Calculated properties

Within HSE06, BCsF4 [P4/n] is found to have a net magnetic moment μ of 0.00 μB per atom.
Within HSE06, Bi2O6TiZn [R3] is found to have a net magnetic moment μ of 0.00 μB per atom.